Computed values

Formula & Symmetry & Case & Method & Remark & Surface energy [J/m2] & observed \\
\hline
Zn₃In₃₆CrN₄₀ & Pm, no. 6 & (100) surface, treated as non-magnetic & r2SCAN & - & 0.91 & - \\
CsCl-type LaAs & - & (221) surface & r2SCAN+rVV10 & perhaps lowered by a distortion & 0.83 & - \\
HgBeTe2 & I-42d & (103) surface & r2SCAN+rVV10 & - & 0.51 & - \\
BiRu₂O₆ & P3̄1m, no. 162 & (0001) surface & r2SCAN+rVV10 & may be polar & 1.02 & - \\
moganite (SiO2) & C2/c & (011) surface & r2SCAN & - & 1.68 & SiO2 (phase not stated): mean surface energy 0.307 J/m² (silica) \\
Ti₃Pt₂CuInSn₂ & Imm2, no. 44 & (110) surface & r2SCAN & may be polar & 1.87 & - \\
CsPd₁₄AgBS₂ & P3, no. 143 & (0001) surface & RPBE & - & 0.21 & - \\
ThBi & P4/nmm, no. 129 & (110) surface & optB86b-vdW & - & 0.72 & - \\
CaLu₂O₄ & P4₁22, no. 91 & (210) surface & r2SCAN & - & 1.19 & - \\
TiTa2CN2 & P63/mmc & (10-11) surface & r2SCAN & - & 2.64 & - \\
GaAlTe3 & Cc & (010) surface & r2SCAN+rVV10 & - & 0.40 & - \\
SnGe₁₅Si₈ & P4̄2m, no. 111 & (001) surface & r2SCAN & - & 1.03 & - \\
Ta₄Si₃N₈ & P6₃/mmc, no. 194 & (0001) surface & r2SCAN & may be polar & 2.66 & - \\
Ti6Al2N & I4/mmm & (110) surface & r2SCAN & - & 1.92 & - \\
LiBa4Ta3N8 & P21/c & (10-2) surface & r2SCAN & - & 0.99 & - \\
Mg₂Nb₁₁Ga₃₉O₄ & Cmmm, no. 65 & (100) surface & r2SCAN & - & 0.31 & - \\
PbIr₂S₄ & Fd3̄m, no. 227 & (711) surface & r2SCAN & may be polar & 0.64 & - \\
YZnC₆ & P6/mmm, no. 191 & (0001) surface & r2SCAN+D4 & - & 0.20 & - \\
Rh₃Pt₈Ge & P3̄m1, no. 164 & (202̄1) surface & r2SCAN & - & 1.66 & - \\
Cs₃₀CdGe₃₂ & P2, no. 3 & (001) surface & r2SCAN & - & 0.33 & - \\
NaSr(BF4)(SO4) & Pmmn & (100) surface & r2SCAN & - & 0.20 & - \\
In₇SiCAs₇S₃₂ & P1, no. 1 & (1̄11) surface & r2SCAN+rVV10 & may be polar & 0.39 & - \\
Zr2MoBN2 & Cmcm & (010) surface & r2SCAN & - & 1.60 & - \\
CoSn₂ & I4/mcm, no. 140 & (301) surface & r2SCAN & - & 0.81 & - \\